First-principles data

clean Ru(0001) surface versus an a-SiO₂ surface with 4.1 OH groups per nm², initial uptake of RuO4 after the inhibitor 2,2,6,6-tetramethyl-3,5-heptanedione (enol) (100 Pa; a full layer wherever it stays), precursor gas at 10 Pa | transition-state theory on r²SCAN+rVV10 (no better than guessing on published processes) (remark: this method missed its lab check on sticking probabilities; first steps on ideal surfaces, not a film's selectivity; one patch of a glass that a learned potential made; the limits are for a further step that takes 1 s or no time; the slab has a lower form; this approach missed its lab check on selectivity; uptake on Ru(0001) is rough; uptake on SiO2 may be too low) | lower bound on the base-10 logarithm of the uptake rate on Ru(0001) relative to SiO₂ at 150 °C 11.3 | lower bound on the base-10 logarithm of the uptake rate on Ru(0001) relative to SiO₂ at 350 °C 5.4 | upper bound on log10 of the uptake-rate ratio, Ru(0001) to SiO₂, at 150 °C 23.4 | upper bound on log10 of the uptake-rate ratio, Ru(0001) to SiO₂, at 350 °C 6.8